With RS-DDH, we obtain for orthorhombic PH2F3 [No. 63] (under an applied pressure of 1.5 GPa) a calculated bandgap energy of 11.48 eV.

With r2SCAN+D3(BJ)-ATM, we obtain for ilmenite-type magnesium metatitanate (ε_biax = +3% in the (11-20) plane) a calculated bandgap energy of 3.84 eV. When unstrained MgTiO3 (R-3) is measured, the band gap is 3.7 eV (298 K).

With DFT-PBEsol, we obtain for scheelite-type barium tungstate [No. 88] a calculated bandgap energy of 4.61 eV.

Calculations on rhombohedral Al3GaBAs5 [No. 160] with evGW@r2SCAN yield a calculated bandgap energy of 1.25 eV.

Calculations on orthorhombic Zn3VNb2Ti6 [No. 65] (ε_biax = +2.4% in the (001) plane) with DFT-PBEsol yield a calculated bandgap energy of 0.00 eV.

With DFT-HSE06, we obtain for rhombohedral ZnCsSb [No. 160] a calculated bandgap energy of 1.15 eV.

With SCAN, we obtain for cubic TiAu3NaTe4 [No. 215] a calculated bandgap energy of 0.53 eV.

With DFT-HSE06, we obtain for RhCuTe4 [P2/m] (+1.6% uniaxial strain along [100], other dimensions held) a calculated bandgap energy of 0.00 eV.

With HSE03, we obtain for MgHgZn2O4 [P3m1] a calculated bandgap energy of 0.80 eV.

Calculations on LaGeN2F [Cmcm] (-2.4% uniaxial strain along [100], other dimensions held) with MS1 yield a calculated bandgap energy of 1.86 eV.

Calculations on orthorhombic Al2ZrZn3Ir6 [No. 71] (ε_biax = +0.75% in the (100) plane) with DFT-r2SCAN yield a calculated bandgap energy of 0.00 eV.

Calculations on tetragonal AgLaOSe [No. 129] ([001] axis strained uniaxially by -1%) with DFT-PBEsol yield a calculated bandgap energy of 1.20 eV.